DFT results

compound; space group; case; method; remark; result
BaFeAsO6; #149; on the lattice of BaRuAsO6; r2SCAN; -; maximum local spin moment 2.538 μB
Ba2SrV2O8; #166; -; r2SCAN; -; "minimum optical phonon frequency ω_min at the Γ point (imaginary modes negative) -46.52 cm⁻¹; mean electronic dielectric constant ε∞ 3.652; n_avg (long-wavelength limit, mean over directions) 1.911; optical birefringence (extraordinary minus ordinary) 0.027"
NaAu2PSe4; #23; at 1.5 GPa; SOGGA; -; minimum optical phonon frequency ω_min at the Γ point (imaginary modes negative) -35.81 cm⁻¹
PbCd4TeSe4; #8; -; PET-MAD-S 1.6+D3(BJ) (machine-learned potential); -; ΔEf -0.62 eV per atom
gallium monoxide; #44; -1% uniaxial strain along [010]; revPBE0; -; computed smallest direct gap 3.603 eV
Sr3PbO4; #38; +4.5% biaxial strain in the (100) plane; PBEsol; -; computed electronic band gap 1.91 eV
Sr4Sc4In3Ga; #107; -; HSE06; without LO-TO splitting; maximum zone-center phonon frequency (no LO-TO splitting) 234 cm⁻¹
TlCdRhCl6; P312; +1% biaxial strain in the (10-10) plane, other dimensions held; HSE06; -; computed electronic band gap 3.31 eV
OsIn3; #136; -; PBEsol; -; CBM effective mass 0.54 m_0
Ti3MoSi2; #42; -; PBEsol; -; "minimum optical phonon frequency ω_min at the Γ point (imaginary modes negative) 163.7 cm⁻¹; electron-phonon coupling constant λ 0.417; electronic MFP λe (T = 300 K) 3.546 nm"
Be2PN3; #36; -; PBEsol; -; "hole effective mass mh* harmonically averaged over directions 0.967 m_0; GH 182.3 GPa; E_Hill 431.0 GPa; frequency of the highest optical mode at Γ in the computed cell 1013 cm⁻¹; isotropic Poisson ratio (VRH) 0.182; longitudinal sound speed in the polycrystalline material 12.05 km s⁻¹"
FrK3F4; #65; -; PET-MAD-S 1.6 (machine-learned potential); without LO-TO splitting; maximum zone-center phonon frequency (no LO-TO splitting) 270 cm⁻¹
NaYSeTe; #160; -; r2SCAN; -; "Tr(κL)/3 at 300 K 2.674 W/(m·K); basal-plane (⊥ c) lattice thermal conductivity at T = 300 K 3.376 W/(m·K); lattice contribution to the c-axis thermal conductivity at 300 K 1.270 W/(m·K); lattice thermal conductivity (κxx + κyy + κzz)/3 at 300 K with one isotope per element 2.713 W/(m·K)"
HfNb5Pd2; #71; -1% biaxial strain in the (100) plane; r2SCAN; -; "longest Pd bond length in the first coordination shell 3.069 Å; εzz (z normal to the (100) plane) 1.642 %"
RhPtNiAl3; #156; -4.5% biaxial strain in the (0001) plane, other dimensions held; LDA; -; density of states within about 0.2 eV of the Fermi energy 0.474 states/eV per atom
In4AlPAs4; Imm2; +1% uniaxial strain along [100]; SOGGA11; -; V/N 27.1 Å^3/atom